Simulation summary

V5MnFe4 in P4/mmm, (110) surface, 8.0 Å film by r2SCAN (remark: doubtful) → vacuum work function 4.5 eV
PtCuAl, thin (110)-oriented layer, around 8 angstroms thick, outermost copper swapped out for silver by HSE06 → vacuum work function 4.2 eV
Ta$_3$Al(001) surface in Cmcm, orthorhombic, 4.7 Å thick layer by r2SCAN+SOC → vacuum work function 4.8 eV
MnPt$_2$Zn$_8$(010) surface in Immm, orthorhombic, 10.5 Å thick layer by r2SCAN (remark: not the ground state) → vacuum work function 4.4 eV
Mg$_2$Ga$_2$Al$_3$(010) surface in C2/m, monoclinic, 10.1 Å thick layer by PBEsol → vacuum work function 4.3 eV
Rh3Ga in Pm-3m, (111) surface, 13.1 Å film by PBEsol → vacuum work function 5.0 eV
Sc$_2$S(110) surface in P4/nmm, tetragonal, 10.2 Å thick layer by PBEsol → vacuum work function 3.1 eV
ZrTiPdIn in P4mm, (110) surface, 10.6 Å film by r2SCAN+SOC → vacuum work function 4.0 eV
Y$_2$Pt$_6$Al(001) surface in C2/m, monoclinic, 6.0 Å thick layer by EV93 → vacuum work function 3.9 eV
Hf$_2$N(001) surface in Pnnm, orthorhombic, 4.8 Å thick layer by PBEsol → vacuum work function 3.6 eV
YHfPt$_4$Ga$_2$(11-20) surface in P-6m2, hexagonal, 10.7 Å thick layer by r2SCAN+SOC → vacuum work function 4.3 eV
Ca$_2$AgIn, thin (100)-oriented layer, ~10 Å slab cut parallel to the {110} planes of the cubic parent structure by HSE06 → vacuum work function 3.1 eV
ReFeP(010) surface in Pnma, orthorhombic, 5.6 Å thick layer by PBEsol → vacuum work function 5.0 eV
BaSrZn$_2$Sn$_2$(11-20) surface in P-3m1, trigonal, 9.2 Å thick layer by PBEsol → vacuum work function 3.2 eV
TiNb$_2$Mo(110) surface in Fm-3m, cubic, 9.1 Å thick layer by SG4 → vacuum work function 4.4 eV
Y$_3$ScIn$_4$(110) surface in P4/mmm, tetragonal, 7.7 Å thick layer by PBEsol → vacuum work function 3.8 eV